Computed values

With DFT (PBEsol), we obtain for orthorhombic Y<sub>2</sub>Ir<sub>2</sub>In [No. 71] (+3% equibiaxial strain in (100)) a DOS within ~0.2 eV of E<sub>F</sub> of 0.669 states/eV per atom, an E<sub>strained</sub> − E<sub>unstrained</sub> of 16.94 meV/atom and an average in-plane stress (tensile positive) of 3.968 GPa.
Calculations on orthorhombic TaNb<sub>2</sub>Si<sub>6</sub> [No. 21] with DFT (PBEsol) yield an intrinsic resistivity at 300 K of 32.2 μΩ cm.
With DFT (PBEsol), we obtain for tetragonal AlSc<sub>4</sub>Zr [No. 123] a ρ<sub>0λ</sub> within the basal plane of 15.35 10⁻¹⁶ Ω m², a c-axis resistivity scaling figure of merit (ρ<sub>0λ</sub>) of 20.27 10⁻¹⁶ Ω m², a Poisson's ratio ν<sub>H</sub> in the Hill approximation of 0.260, an isotropic aggregate V<sub>P</sub> of 5.650 km s⁻¹, an isotropic aggregate V<sub>S</sub> of 3.216 km s⁻¹ and a θ<sub>D</sub>^el of 380.9 K.
With HSE06 hybrid DFT, we obtain for AlB2-type TiB<sub>2</sub> (under uniaxial strain of -2.25% in the [11-20] direction) a lowest q = 0 optical phonon frequency ν<sub>opt</sub> (minus sign if imaginary) of 533.4 1/cm.